When tetragonal ThAu2InAl(112) [P4/nmm, No. 129] is calculated with r2SCAN, the r2SCAN E_ads(NH3, molecular) is -1.20 eV.
When orthorhombic ScSn3(010) [Cmcm, No. 63] is calculated with r2SCAN, the r2SCAN E_ads(NH3, molecular) is -0.18 eV.
When the (110) surface of MgMnSc4S8 [F-43m] is calculated with r2SCAN, the r2SCAN E_ads(NH3, molecular) is -1.25 eV.
When orthorhombic HfGe(010) [Cmcm, No. 63] is calculated with r2SCAN, the r2SCAN E_ads(NH3, molecular) is -1.03 eV.
We ran r2SCAN on tetragonal Ta5C4H(001) [I4/m, No. 87] and found that its r2SCAN E_ads(NH3, molecular) is -1.10 eV.